DFT results

Fe2Al3Ga (C2), +1% biaxial strain in the (001) plane, other dimensions held; DFT (PBEsol) (remark: without LO-TO splitting); maximum zone-center phonon frequency (no LO-TO splitting): 475 cm⁻¹
LuYSbTe (C2/m); optB88-vdW (remark: doubtful: it includes the strain energy of another functional's geometry); mixing energy relative to Y$_2$SbTe and Lu$_2$SbTe in the R-3m structure: 0.235 meV per atom
NaSr2SbO (P4/mmm); r2SCAN meta-GGA; formation energy: -1.81 eV per atom
Y$_2$Ga$_2$AlN$_5$ (yttrium gallium aluminum nitride) (R-3m), in the unit cell of Y$_2$Sc$_2$AlN$_5$; GW (G0W0 from r2SCAN); computed band gap: 1.69 eV